Calculated properties

[Zn(C6H5O7)(H2O)3]⁻ in aqueous solution, octahedral, singlet, ligand bound by 1 alcohol OH and 2 carboxyl O, protonated at coordinated alcohol O; ligand, in any protonation state: citrate
functional: B3LYP-D4/C-PCM with no outer waters
shortest zinc–carboxyl oxygen bond length: 2.059 Å
d_max(Zn–O_carboxyl): 2.076 Å
bond length from Zn to the ligand's alcohol OH: 2.124 Å
shortest Zn–OH2 bond length: 2.130 Å
maximum Zn–O(water) bond length: 2.156 Å